RPBE on r2SCAN geometries run on W-site P in amorphous Ru₄₆W₂₈N₂₆, site average (remark: not checked against measurements; a learned potential made the glass; only 2 sites gave a value; sites were chosen for an easy hop of the host's atom) finished: migration energy for exchange with a neighbouring W vacancy = 1.57 eV
r²SCAN run on BAs (F-43m), Fe on B's site at the As core of the 90° Shockley partial, Burgers vector 1/6⟨112⟩, line along ⟨110⟩, glide plane (111), core structure: glide set, with the double-period reconstruction, one defect per 13.5 Å of line (remark: an electronic state is unsure) finished: nearest-neighbor distance of Fe in bulk, q = -1 = 2.26 angstrom, Lowdin charge of Fe, bulk defect in charge state -1 = 0.81 e, Hirshfeld-projected atomic moment of iron in the bulk for defect charge -1 = 3.03 Bohr magnetons
HSE06 on r2SCAN geometries run on amorphous Ga-Zn oxide (Ga:Zn = 1:5), O atom (bonded to 1 Ga and 2 Zn; 2.98 Å from the defect) (the higher in coupling of 2 such) at interstitial H (charge -1; as H on metal; nearest metals Zn at 1.7 Å, Zn at 1.8 Å, Zn at 2.8 Å, Zn at 3.3 Å and Zn at 3.4 Å) (remark: such values missed their lab check; a learned potential made the glass; usually not the lowest form at this charge) finished: oxygen-17 quadrupolar coupling C_Q = 5.31 MHz
RPBE run on H at the Σ9 (114)[11̄0] symmetric tilt grain boundary in bcc W, solute coverage of 1.17 nm⁻² (remark: the same calculation in r2SCAN missed its lab check) finished: minimum segregation energy over all sites, relative to the most stable bulk W site (negative if bound) = -1.02 eV
LAK ΔSCF on r2SCAN geometries run on amorphous Ta2O5 between TiN(001) electrodes with 5.2 more O per nm², Ta atom (bonded to 6 O at 1.87 to 2.18 Å; bonded to the added O; 3.2 Å into the amorphous Ta2O5 from the electrode's outer plane) at interstitial O (1.8 Å into the amorphous Ta2O5 from the electrode's outer plane) in a stack (remark: atoms' shifts narrowly missed their lab check; one small model of the interface; includes a wider rearrangement of the stack; without the defect, a final state screened by an electron from the metal, up to 1 eV under the poorly screened one; a final state screened by an electron from the metal, up to 1 eV under the poorly screened one) finished: Ta 4f core-level shift relative to the same atom in the defect-free structure = 0.00 eV
PBEsol on rescaled r2SCAN geometries run on niobium silicide (NbSi₂) (#180), migration of the oxygen interstitial (remark: not checked against measurements; reaching this path from the most stable site may cost more) finished: classical (001) in-plane migration barrier (no ZPE) = 0.44 eV, diffusion barrier in the (001) plane with r2SCAN zero-point correction = 0.42 eV
rev-vdW-DF2 run on substitutional Rh impurity at a lattice site 4.5 Å beneath the (111) surface of Pd finished: signed vertical distance of Rh above the clean slab's top atoms = -4.51 angstrom, off-centre displacement of the rhodium atom = 0.00 angstrom, nearest-neighbor Rh–Pd distance = 2.73 angstrom, Rh Bader charge = 0.11 e, max. host atom displacement = 0.03 angstrom
r²SCAN run on diffusion of the pair of substitutional Cl and a vacancy on Al sites along the coincidence interface of Al3Sc(111) with Ta-terminated WC-type TaN(0001), lattices matched 1:4 by surface cells, in-plane rotation 0°, TaN lattice strained to fit by -1.6% and -1.6% (remark: this method missed its lab check; an idealized interface) finished: defect segregation energy, E_seg, from the Al₃Sc bulk to the boundary (negative for attraction) = 0.03 eV
r²SCAN run on Ti₂CN (#141), substitutional osmium impurity at the titanium site, ordered alloy (remark: not checked against measurements) finished: Os impurity formation energy, referenced to bulk Os and bulk Ti = 4.69 eV
transition-state theory on rev-vdW-DF2 on r2SCAN+rVV10 geometries run on a-LaAlO₃, one H2O molecule (remark: not checked against measurements; a learned potential made the glass; may hold only below about 10^-5 Pa; for the intact gas, which may also react with the glass; may be too low, as a cell with no path isn't counted; uncertain by an order of magnitude or more; a real film may be far more permeable; in some cells the gas reacts beyond the saddle, or one of the path's saddles is unconfirmed, so the barrier may be too low, or a lower path may be missing) finished: log10 molar permeability in mol/(m s Pa), 25 °C, dilute gas, median of one model cell = -44.9
harmonic transition-state theory on rev-vdW-DF2 run on reaction Ir(C2H4)2(acac)* → Ir(C2H4)(acac)* + C2H4* on Ir(111) precovered with 15.5 Zn per nm², 1.61 nm² cell, acac: acetylacetonate (remark: this method missed its lab check on clean surfaces' barriers; may be too fast, as any rise to the separated fragments isn't counted) finished: log10(k_f/s⁻¹) at 200 °C = 5.5, log10(k_f/s⁻¹) at 300 °C = 7.1, log10(k_f/s⁻¹) at 400 °C = 8.2, common logarithm of the reaction probability per molecule striking the surface from the gas at 300 °C = -4.3
PBEsol on HSE06 geometries run on α-Al₂O₃ (#167), substitutional manganese impurity at the aluminum site, charge state 0, total spin 2, approximate point group C1 finished: summed spin population Σρ(Al) = 0.04 electrons, summed spin population Σρ(Mn) = 3.58 electrons, summed spin population Σρ(O) = 0.37 electrons
rev-vdW-DF2 run on transition state for diffusion of N into the stepped Ru(101̄5) surface, adsorbed nitrogen at 9.9 atoms per nm² (10 per cell), only the most loosely bound atom going subsurface, between its most favorable sites on the surface and at most 2.15 Å below it (remark: the saddle leads to a state with another adatom moved) finished: maximal host-lattice displacement u_max produced jointly by all N atoms in the cell = 0.71 angstrom, energy needed to deform the host lattice to accommodate all N atoms in the cell = 5.18 eV
HSE run on cubic Y2O3 (Ia-3), F on O's site next to a vacancy of O, charge 0, spin 1/2, about C1 symmetry, nucleus: Y with 5 O at 2.21 to 2.36 Å, 3.88 Å from the atom with the most spin (remark: hardly checked against measurements for such a metal; the orbital term is left out, and may be large; the isotropic part lacks core polarization) finished: ⁸⁹Y Fermi contact coupling a_iso = 12.0 MHz, anisotropic ⁸⁹Y hyperfine parameter b (A∥ = a + 2b) = -2.92 MHz
HSE run on Ge₄SeS₃ (#2), substitutional yttrium impurity at the germanium site, ordered alloy, Wyckoff site 2i with 3 S neighbors at an average distance of 2.44 Å, chemical potentials of the pure elements (remark: a hybrid suits this metal reservoir poorly; not checked against measurements) finished: midgap formation energy = -3.91 eV, most stable charge state with the Fermi level at midgap = 1 e, ΔE_f(q = +1) with the Fermi energy at the VBM = -4.73 eV
HSE run on bixbyite In₂O₃, complex of an oxygen monovacancy and a substitutional tin impurity at the indium site, In sublattice position coordinated by 6 O atoms, mean separation 2.19 Å, total spin magnetization 1 μB (charge state +2), 0 μB (charge state +1) (remark: one charge is never the lowest (negative U); the pair isn't bound at some charges; from an extrapolated curve; such barriers missed their lab check, and real ones can be far lower) finished: classical activation energy for electron capture at charge +2, from the CC diagram = 0.00 eV, non-radiative electron-capture barrier by Marcus theory, starting from charge state +2 = 0.01 eV
HSE06 ΔSCF run on ZrO₂/SiO₂/Si(001), Si atom (bonded to 1 H at 1.60 Å and 3 Si at 2.33 to 2.34 Å; bonded to the added H; 7.0 Å into the Si from the Si/SiO2 interface at the channel's upper face) at interstitial H (charge +1; 7.8 Å into the Si from the Si/SiO2 interface at the channel's lower face) in a stack (remark: atoms' shifts narrowly missed their lab check; one small model of the interface; the frozen core made Si's shifts 12% too large in test molecules) finished: Si 2p binding energy minus its mean over interior atoms of the silicon without the defect = 1.05 eV
ωB97M-V//r2SCAN+rVV10 run on H-capped diamond(111) (one H on every first-layer C) with adsorbed CH₄, molecularly adsorbed at 1.14 per nm² (remark: not checked against measurements) finished: adsorption energy (negative if bound) = -0.14 eV
RPBE on rescaled r2SCAN geometries run on Mo (#229), H_i-O_i defect pair, pair at 2.54 Å in a cell of 108 lattice sites, no bridging host atoms, 4 Mo in the first shell of H, 4 in that of O (remark: not checked against measurements) finished: binding energy (positive for attraction) = 0.168 eV
harmonic transition-state theory on r2SCAN+rVV10//rev-vdW-DF2 run on decomposition of adsorbed CH₂OH to adsorbed CHOH and adsorbed H on silicon-terminated HfSi(210) (indexed with b < c < a) (remark: the same calculation in rev-vdW-DF2 missed its lab check on barriers) finished: log10(k_f/s⁻¹) at 200 °C = 5.3, log10(k_f/s⁻¹) at 300 °C = 6.7, log10(k_f/s⁻¹) at 400 °C = 7.6, log10(k_rev/s⁻¹) at 300 °C, per site at unit coverages = 5.2
r²SCAN run on GaSb (F-43m), O on Sb's site at the Ga core of the 30° Shockley partial, Burgers vector 1/6⟨112⟩, line along ⟨110⟩, glide plane (111), core structure: glide set, with its core atoms paired along the line, one defect per 17.3 Å of line finished: nearest-neighbor distance of O at the dislocation core, charge state +1 = 1.94 angstrom, Löwdin charge on O at the dislocation core in charge state +1 = -0.68 e, distance from the dislocation core center to the most stable site, q = +1 = 3.1 angstrom, excess Voronoi cell volume in the defect-free core at its preferred segregation site (charge state +1) = 0.5 %
r²SCAN run on Al₈SbAs₇ (#216), substitutional boron impurity at the aluminum site, ordered alloy, 16e site, 3 As + 1 Sb neighbours at a mean 2.49 Å finished: minimum B–As interatomic distance in charge state 0 = 2.17 angstrom, magnitude of the B displacement from its lattice site for defect charge 0 = 0.03 angstrom
HSE run on aluminum antimonide (AlSb), substitutional strontium impurity at the aluminum site finished: minimum Sr–Sb interatomic distance in charge state +1 = 3.14 angstrom, magnitude of the Sr displacement from its lattice site for defect charge +1 = 1.34 angstrom, minimum Sr–Sb interatomic distance in charge state 0 = 3.05 angstrom, magnitude of the Sr displacement from its lattice site for defect charge 0 = 1.18 angstrom, minimum Sr–Sb interatomic distance in charge state -1 = 3.04 angstrom, magnitude of the Sr displacement from its lattice site for defect charge -1 = 1.08 angstrom
r2SCAN+rVV10 with HSE06 band edges run on orthorhombic Sb₂Se₃, substitutional fluorine impurity at the selenium site, Wyckoff position 4c, coordinated by 3 Sb at an average distance of 2.87 Å, most favourable growth conditions, Δμ_F = -3.35 eV and Δμ_Se = -0.48 eV relative to the elemental phases (remark: not checked against measurements) finished: ΔE_f(q = +1) with the Fermi energy at the VBM = -0.17 eV, ΔE_f(q = 0) with the Fermi energy at the VBM = 0.96 eV, ΔE_f(q = -1) with the Fermi energy at the VBM = 1.94 eV, midgap formation energy = 0.53 eV